When an O atom (neighbours In at 2.08 Å (which has 4 O), In at 2.18 Å (5 O), In at 2.28 Å (6 O), In at 2.33 Å (5 O); 2.65 Å from the defect) at an O vacancy (charge +2; the missing O was bonded to 3 In and 1 Ga; nearest metals In at 1.7 Å, Ga at 2.5 Å, In at 2.5 Å, In at 2.6 Å and Zn at 3.0 Å) in a-InGaZnO₄ (low density, 5.53 g/cc) is calculated with LAK ΔSCF on r2SCAN geometries (remark: not checked against measurements; a learned potential made the glass; includes a lasting rearrangement of the glass; without the cell's charged background, about 0.2 eV higher per unit of positive charge), the core-electron binding energy shift ΔCEBE of O 1s from the O mean in the defect-free film is -0.09 eV.